DFT results

YVO4 (space group P4/nbm)
functional: RPA@r2SCAN
energy relative to the I41/amd phase: 65.04 meV/atom